Simulation summary

Mo3Sb [No. 223] by r2SCAN → ρ 10.29 g/cm³, avg. NN distance rNN 2.623 angstrom, unit-cell parameter a 5.095 angstrom, average distance from Sb to its 12 nearest neighbors 2.848 angstrom
Mg3HfTiMnN6 [No. 5] by r2SCAN → ρ 6.049 g/cm³, avg. NN distance rNN 2.097 angstrom, unit-cell parameter a 5.257 angstrom, cell length b 9.113 angstrom, unit-cell parameter c 5.315 angstrom, lattice parameter β (conventional cell) 109.1 degrees
Ru2TaVO8 [No. 44] by PBEsol → ρ 7.465 g/cm³, avg. NN distance rNN 1.922 angstrom, unit-cell parameter a 6.621 angstrom, cell length b 6.670 angstrom, unit-cell parameter c 5.661 angstrom, average distance from Ru to its 6 nearest neighbors 1.981 angstrom
CrCoTe2Br2 [No. 2] by rVV10 → ρ 5.743 g/cm³, avg. NN distance rNN 2.582 angstrom, unit-cell parameter a 7.074 angstrom, cell length b 7.366 angstrom, unit-cell parameter c 7.419 angstrom, average distance from Co to its 6 nearest neighbors 2.583 angstrom
B8As3P5 [No. 8] by HSE06 → ρ 3.946 g/cm³, avg. NN distance rNN 1.970 angstrom, unit-cell parameter a 11.24 angstrom, cell length b 6.488 angstrom, unit-cell parameter c 5.377 angstrom, lattice parameter β (conventional cell) 90.00 degrees
Sc2InGa4AlAs8 [Pm] by HSE06 → ρ 4.596 g/cm³, avg. NN distance rNN 2.492 angstrom, unit-cell parameter a 6.833 angstrom, cell length b 4.100 angstrom, unit-cell parameter c 14.31 angstrom, lattice parameter β (conventional cell) 90.16 degrees
ordered HgTe0.5S0.5 [No. 1] by PBEsol → ρ 8.693 g/cm³, avg. NN distance rNN 2.542 angstrom, unit-cell parameter a 4.393 angstrom, cell length b 7.488 angstrom, unit-cell parameter c 10.61 angstrom, average distance from Te to its 4 nearest neighbors 2.913 angstrom
Cs2NaLaBr5Cl [No. 107] by PBEsol → ρ 3.886 g/cm³, avg. NN distance rNN 3.044 angstrom, unit-cell parameter a 8.129 angstrom, unit-cell parameter c 11.16 angstrom, average distance from Cl to its 2 nearest neighbors 2.710 angstrom, average distance from Br to its 2 nearest neighbors 2.874 angstrom
PbGe3O8 [No. 3] by r2SCAN → ρ 7.474 g/cm³, avg. NN distance rNN 1.885 angstrom, unit-cell parameter a 4.510 angstrom, cell length b 5.496 angstrom, unit-cell parameter c 4.963 angstrom, lattice parameter β (conventional cell) 92.53 degrees
ordered LiAlSe0.5S1.5 [No. 5] by HSE06 → ρ 2.456 g/cm³, avg. NN distance rNN 2.318 angstrom, unit-cell parameter a 11.72 angstrom, cell length b 5.608 angstrom, unit-cell parameter c 5.669 angstrom, lattice parameter β (conventional cell) 118.1 degrees
Y3ScTe8 [No. 5] by r2SCAN → ρ 6.122 g/cm³, avg. NN distance rNN 2.990 angstrom, unit-cell parameter a 7.286 angstrom, cell length b 14.36 angstrom, unit-cell parameter c 7.367 angstrom, lattice parameter β (conventional cell) 110.3 degrees
Ta10CuPd [No. 2] by r2SCAN → ρ 15.82 g/cm³, avg. NN distance rNN 2.791 angstrom, unit-cell parameter a 5.424 angstrom, cell length b 6.728 angstrom, unit-cell parameter c 6.982 angstrom, average distance from Cu to its 14 nearest neighbors 3.003 angstrom
ScAlSe3 [No. 36] by r2SCAN+D3(BJ) → ρ 4.372 g/cm³, avg. NN distance rNN 2.512 angstrom, unit-cell parameter a 3.688 angstrom, cell length b 18.98 angstrom, unit-cell parameter c 6.705 angstrom, average distance from Al to its 3 nearest neighbors 2.422 angstrom
FeRu2Sn3 [No. 74] by PBEsol → ρ 9.028 g/cm³, avg. NN distance rNN 2.639 angstrom, unit-cell parameter a 8.779 angstrom, cell length b 9.621 angstrom, unit-cell parameter c 5.350 angstrom, average distance from Fe to its 10 nearest neighbors 2.711 angstrom
ZnGa2Po2Te2 [C2] by PBEsol → ρ 6.747 g/cm³, avg. NN distance rNN 2.670 angstrom, unit-cell parameter a 13.42 angstrom, cell length b 5.965 angstrom, unit-cell parameter c 6.002 angstrom, lattice parameter β (conventional cell) 115.9 degrees
Ir4Cu3Pd [No. 21] by r2SCAN → ρ 16.56 g/cm³, avg. NN distance rNN 2.642 angstrom, unit-cell parameter a 5.353 angstrom, cell length b 7.456 angstrom, unit-cell parameter c 5.357 angstrom, average distance from Cu to its 12 nearest neighbors 2.661 angstrom
Ga2TeSe4 [No. 12] by r2SCAN+D3(BJ) → ρ 5.258 g/cm³, avg. NN distance rNN 2.450 angstrom, unit-cell parameter a 12.44 angstrom, cell length b 3.885 angstrom, unit-cell parameter c 9.390 angstrom, lattice parameter β (conventional cell) 125.8 degrees
VSeSN3Cl2 [No. 2] by r2SCAN+D3(BJ) → ρ 3.066 g/cm³, avg. NN distance rNN 1.809 angstrom, unit-cell parameter a 5.654 angstrom, cell length b 7.052 angstrom, unit-cell parameter c 7.721 angstrom, average distance from S to its 2 nearest neighbors 1.557 angstrom
VReMoO8 [No. 156] by r2SCAN+rVV10 → ρ 4.753 g/cm³, avg. NN distance rNN 1.763 angstrom, unit-cell parameter a 5.663 angstrom, unit-cell parameter c 5.800 angstrom, average distance from Mo to its 4 nearest neighbors 1.769 angstrom, average distance from Re to its 4 nearest neighbors 1.744 angstrom
Ni2Pd2Au3In2 [Cm] by r2SCAN → ρ 13.37 g/cm³, avg. NN distance rNN 2.743 angstrom, unit-cell parameter a 8.534 angstrom, cell length b 4.072 angstrom, unit-cell parameter c 8.455 angstrom, lattice parameter β (conventional cell) 103.3 degrees
Ca2PoTe [No. 123] by HSE06 → ρ 5.131 g/cm³, avg. NN distance rNN 3.231 angstrom, average distance from Po to its 6 nearest neighbors 3.231 angstrom, average distance from Te to its 6 nearest neighbors 3.231 angstrom
HfTi5Zr2O2 [I4/mmm] by r2SCAN → ρ 6.646 g/cm³, avg. NN distance rNN 2.316 angstrom, unit-cell parameter a 6.025 angstrom, unit-cell parameter c 8.704 angstrom, average distance from Hf to its 2 nearest neighbors 2.219 angstrom, average distance from Ti to its 2 nearest neighbors 2.131 angstrom
MgAlGaO4 [No. 74] by r2SCAN → ρ 4.428 g/cm³, avg. NN distance rNN 1.935 angstrom, unit-cell parameter a 5.766 angstrom, cell length b 5.844 angstrom, unit-cell parameter c 8.234 angstrom, average distance from Al to its 6 nearest neighbors 1.928 angstrom
CdHg3SeS3 [R3m] by r2SCAN → ρ 6.880 g/cm³, avg. NN distance rNN 2.572 angstrom, unit-cell parameter a 8.465 angstrom, unit-cell parameter c 10.38 angstrom, average distance from Se to its 4 nearest neighbors 2.654 angstrom, average distance from S to its 4 nearest neighbors 2.573 angstrom